Calculated properties

formula	space group	case	theory	remark	result	lab value
FeCo₃	Pm3̄m, cubic	-	DFT (r2SCAN)	-	density of states within about 0.2 eV of the Fermi level 0.588 states/eV per atom; mean Fermi velocity 4.747 10⁵ m/s; spin polarisation near the Fermi level -57.93 %; largest spin moment on one atom 2.869 μB	-
NaAlGe	P4/nmm, tetragonal	(100) surface, 8.4 Å thick film	DFT (PBE)	doubtful	density of states within about 0.2 eV of the Fermi level 0.118 states/eV per atom	-
Zr5CN4	C2/m	(100) surface, 4.7 Å film	WC	-	density of states within about 0.2 eV of the Fermi level 0.496 states/eV per atom	-
Cr2VAs2I2	C2/m	(001) surface, 12.2 Å film	DFT (PBEsol)	-	density of states within about 0.2 eV of the Fermi level 0.454 states/eV per atom; spin polarisation near the Fermi level 52.62 %; largest spin moment on one atom 2.949 μB	-
Au₂CuSn	P4mm, tetragonal	(110) surface, 7.5 Å thick film	DFT (PBE)	-	density of states within about 0.2 eV of the Fermi level 0.350 states/eV per atom	-
ordered Sn₀.₂₅Ge₀.₇₅	R3m, rhombohedral	-	PBE+D3	-	density of states within about 0.2 eV of the Fermi level 0.060 states/eV per atom	-
B2S2Te	P-3m1	sheet, 3 layers	DFT-LDA	doubtful: differences from other cells or methods may come from unequal k-meshes, smearings or other settings	density of states within about 0.2 eV of the Fermi level 0.296 states/eV per atom	-
YB2	-	(11-20) film, about 10 Å thick	DFT (r2SCAN)	-	density of states within about 0.2 eV of the Fermi level 0.465 states/eV per atom	-
ScTaGe4	F222	(110) surface, 6.7 Å film	DFT-LDA	-	density of states within about 0.2 eV of the Fermi level 0.471 states/eV per atom	-
Sr2FeO4	-	(001) film, about 12 Å thick (on the ordered crystal's own axes)	DFT (PBE)	doubtful	density of states within about 0.2 eV of the Fermi level 0.233 states/eV per atom; spin polarisation near the Fermi level -38.43 %	-
SrPtGe₃	I4mm, tetragonal	-	DFT (r2SCAN)	-	density of states within about 0.2 eV of the Fermi level 0.307 states/eV per atom	-
WSiC₂	P6₃mc, hexagonal	(101̄0) surface, 8.1 Å thick film	DFT (PBE)	-	density of states within about 0.2 eV of the Fermi level 0.363 states/eV per atom	-
SnNbVS₆	Cm, monoclinic	2D form, 2-layer	PBE+D3(BJ)	-	density of states within about 0.2 eV of the Fermi level 0.404 states/eV per atom; spin polarisation near the Fermi level 19.86 %; largest spin moment on one atom 0.820 μB	-
TaWN2	P-6m2	(11-20) surface, 4.3 Å film	DFT (PBEsol)	-	density of states within about 0.2 eV of the Fermi level 0.945 states/eV per atom	-
ZrTiSi2	P21/m	(100) surface, 10.3 Å film	DFT (r2SCAN)	-	density of states within about 0.2 eV of the Fermi level 0.520 states/eV per atom	-
Fe₂O₃	R3̄c, rhombohedral	-	WC	-	density of states within about 0.2 eV of the Fermi level 0.791 states/eV per atom; spin polarisation near the Fermi level -96.62 %; largest spin moment on one atom 0.934 μB	Fe2O3 (α, corundum, R-3c): ordered moment 5 μB (for Fe)
Nb₂WVO₈	Cmm2, orthorhombic	(010) surface, 10.2 Å thick film	revPBE	not the ground state	density of states within about 0.2 eV of the Fermi level 0.391 states/eV per atom; spin polarisation near the Fermi level -20.66 %; largest spin moment on one atom 1.950 μB	-
ordered W₀.₇₅Mo₀.₂₅	Immm, orthorhombic	(010) surface, 4.5 Å thick film	DFT (PBE)	-	density of states within about 0.2 eV of the Fermi level 0.909 states/eV per atom	-
PdNiGe₂	Pmn2₁, orthorhombic	(100) surface, 5.3 Å thick film	DFT (r2SCAN)	-	density of states within about 0.2 eV of the Fermi level 0.426 states/eV per atom	-
Ag₂Cd	Immm, orthorhombic	(110) surface, 9.8 Å thick film	DFT (PBEsol)	-	density of states within about 0.2 eV of the Fermi level 0.350 states/eV per atom	-
TiTaC2	R-3m	-	DFT (PBEsol)	-	density of states within about 0.2 eV of the Fermi level 0.295 states/eV per atom; mean Fermi velocity 6.801 10⁵ m/s	-
face-centered cubic Cd	-	(001) surface, 9.0 Å thick film	PBE+D3(BJ)+SOC	doubtful	density of states within about 0.2 eV of the Fermi level 0.383 states/eV per atom	-
hexagonal close-packed Rh	-	-	DFT-LDA	-	density of states within about 0.2 eV of the Fermi level 1.615 states/eV per atom	-
Pt	-	(111) film, about 9 Å thick, with Ru for the outermost Pt	DFT (PBEsol)	-	density of states within about 0.2 eV of the Fermi level 1.618 states/eV per atom	-
B2 IrAl	Pm-3m	(110) surface, 19.0 Å film	r2SCAN+rVV10	-	density of states within about 0.2 eV of the Fermi level 0.210 states/eV per atom	-
HfZrVTe₆	Cm, monoclinic	2D form, 2-layer	DFT (r2SCAN)	-	density of states within about 0.2 eV of the Fermi level 0.358 states/eV per atom; spin polarisation near the Fermi level 48.59 %; largest spin moment on one atom 1.817 μB	-
FeSi	P63/mmc	(10-10) surface, 7.2 Å film	DFT (PBE)	-	density of states within about 0.2 eV of the Fermi level 0.903 states/eV per atom; largest spin moment on one atom 1.090 μB	-
La₂PI₂	P3̄m1, trigonal	2D form, 2-layer	optB88-vdW	-	density of states within about 0.2 eV of the Fermi level 0.359 states/eV per atom	-
PtNiGe2	P21/m	(010) surface, 3.6 Å film	DFT-LDA	-	density of states within about 0.2 eV of the Fermi level 0.521 states/eV per atom	-
AlB2-type ZrB₂	P6/mmm, hexagonal	(112̄0) surface, 6.3 Å thick film	DFT (r2SCAN)	-	density of states within about 0.2 eV of the Fermi level 0.357 states/eV per atom	-
SnMoS4	Pmmn	sheet, 1 layer	r2SCAN+rVV10	-	density of states within about 0.2 eV of the Fermi level 0.342 states/eV per atom	-
Fe2Co2PtNi	Amm2	-	DFT (PBEsol)	-	density of states within about 0.2 eV of the Fermi level 0.893 states/eV per atom; spin polarisation near the Fermi level -51.02 %; largest spin moment on one atom 2.718 μB	-